{"compound": "ZrNbSn", "space_group": "I4/mmm", "system": "(001) surface", "method": "DFT-r2SCAN", "surface energy γ [J m-2]": 1.26}